Simulation summary

We ran PBEsol on La2Ru2Ga2C (C2/m) (remark: without LO-TO splitting) and found that its maximum zone-center phonon frequency (no LO-TO splitting) is 846 cm^-1.

When Pb substituting for Bi in Bi2Sb2SeTe5 (C2/m) (1 in 6) is calculated with MACE-MPA-0+D3(BJ) (machine-learned potential), the substitution energy is -0.07 eV.

When the (10-10) surface of Ca-Mg-In compound Ca3Mg3In2 (P-62m) (slab thickness = 6.9 Å) is calculated with PBEsol (remark: doubtful), the electronic density of states near the Fermi level (within about 0.2 eV) is 0.790 states/eV per atom.

We ran PBEsol on Se substituting for Br in InSb2O4Br (P4/mmm) (1 in 4) (remark: doubtful) and found that its net magnetic moment of the simulation cell (spin only) is 0.260 Bohr magnetons and its largest local spin magnetic moment μ_spin is 0.129 Bohr magnetons.

When the (100) surface of rutile CrO2 (slab thickness = 6.6 Å) is calculated with rev-vdW-DF2+U, the work function φ is 6.97 eV.

We ran HSE06 on the (001) surface of Ca4PtAu (C2/c) (8.2 Å film) and found that its calculated band gap is 0.00 eV.

When a sheet of MnCoSe2 (P-4m2) (2 layers) is calculated with r2SCAN+rVV10 (remark: doubtful), the work function φ is 5.10 eV.

We ran HSE03 on the (100) surface of La4In2O (lanthanum indium oxide) (I4/mmm) (slab thickness = 7.3 Å) (remark: doubtful: it includes the strain energy of another functional's geometry) and found that its E_surf is 0.88 J/m².

We ran r2SCAN on a free-standing 2D crystal of PtTa2Se6 (platinum tantalum selenide) and found that its work function φ is 5.11 eV.

We ran PBEsol on CsRbInBiI6 (F-43m) and found that its Γ-point frequency of the computational cell's topmost phonon branch is 113.5 cm^-1 and its reciprocal of the direction-averaged inverse hole effective mass is 0.050 m0.

When the (001) surface of IrB2 (iridium boride) (Pmmn) (slab thickness = 8.0 Å) is calculated with LDA, the electronic density of states near the Fermi level (within about 0.2 eV) is 0.398 states/eV per atom.

We ran SCAN+rVV10 on a sheet of PdSnSe4 (C2/m) (2 layers) and found that its ionization potential is 5.83 eV.

We ran LDA on substitutional Pb on the Ga site in CdGaNO (Pca2_1) (1 of 8 replaced) (remark: doubtful: it includes the strain energy of another functional's geometry) and found that its substitution energy is 3.00 eV.

When substitutional Zn on the Co site (site 3 of 4) in Rh-Co compound Rh3Co7 (P-6m2) (doped with 4.76% zinc) is calculated with PBEsol, the lattice parameter a is 2.573 Å, the lattice parameter c is 20.37 Å, the mean distance between the dopant and its 12 nearest neighbours is 2.563 Å and the relative change in volume per atom is 0.587 %.

We ran r2SCAN on the Pt-Pd-Co-Ni compound Pt5PdCo5Ni (Cm) and found that its spin polarization near the Fermi level is -58.79 % and its largest local spin magnetic moment μ_spin is 2.236 Bohr magnetons.

When the (101) surface of Y-Hf-Co compound YHf4Co5 (P4/mmm) (slab thickness = 9.2 Å) is calculated with HSE06 (remark: doubtful: it includes the strain energy of another functional's geometry), the E_surf is 2.36 J/m².

When Fe2Pt2PdMn2Ni (C2/m) is calculated with r2SCAN (remark: doubtful: it relaxed to a cell whose proportions differ from the given one's by over 8%), the calculated band gap is 0.00 eV.

We ran PBEsol+DMFT on the (11-20) surface of Ta3VN4 (tantalum vanadium nitride) (P-6m2) (slab thickness = 4.3 Å) and found that its long-time d-shell moment in the paramagnet (maximum over sites) is 0.427 Bohr magnetons, its maximum equal-time d-shell moment is 1.804 Bohr magnetons and its quasiparticle mass renormalization is 1.133.

We ran BEEF-vdW on the (001) surface of Mo-Rh compound MoRh2 (Pnma) (slab thickness = 4.1 Å) and found that its electronic density of states near the Fermi level (within about 0.2 eV) is 1.084 states/eV per atom.

We ran PET-OMAD-S (machine-learned potential) on Cd4ZnHgTe6 (P1) and found that its Voigt–Reuss–Hill shear modulus is 14.60 GPa, its Hill-averaged Young's modulus is 39.17 GPa, its Γ-point frequency of the computational cell's topmost phonon branch is 170.1 cm^-1, its ΔE_mix vs. Cc Cd2HgTe3 and Cc Cd2ZnTe3 is 2.008 meV/atom, its Voigt-Reuss-Hill Poisson ratio ν_VRH is 0.341 and its aggregate compressional wave velocity V_P is 3.132 km/s.

We ran MS-PBEl on the Ta-Pd-Zn compound TaPdZn2 (P4/mmm) and found that its electronic density of states near the Fermi level (within about 0.2 eV) is 0.403 states/eV per atom and its average band velocity magnitude at E_F is 5.715 10⁵ m/s.

When substitutional Zn on the Au site in LaAuO3 (lanthanum gold oxide) (P2_1/m) (1 of 6 replaced) is calculated with r2SCAN, the lattice parameter a is 3.945 Å, the length of lattice vector b is 6.598 Å, the lattice parameter c is 6.191 Å, the mean distance between the dopant and its 4 nearest neighbours is 1.940 Å and the relative change in volume per atom is -0.991 %.

We ran SevenNet-l3i5 (machine-learned potential) on substitutional I on the S site (site 2 of 2) in YAgS2 (yttrium silver sulfide) (P2_12_12_1) (1 of 16 replaced) and found that its substitution energy is 0.70 eV.

We ran r2SCAN on ZrNbV2Ge2 (zirconium niobium vanadium germanide) (P4mm) and found that its electronic density of states near the Fermi level (within about 0.4 eV) is 0.464 states/eV per atom.